Computed values

1. In$_{4}$GaP$_{4}$Sb (Imm2): HSE06 calculated minimum direct band gap 0.768 eV
2. BaLaCd$_{2}$Sn$_{2}$ (P$\bar{3}$m1): MACE-MPA-0 (machine-learned potential) elastic constant C$_{44}$ 24.15 GPa, Poisson's ratio (Hill) 0.248, polycrystalline longitudinal sound velocity 3.006 km/s, aggregate shear-wave velocity V$_{S}$ 1.740 km/s, Debye characteristic temperature from elastic data 182.4 K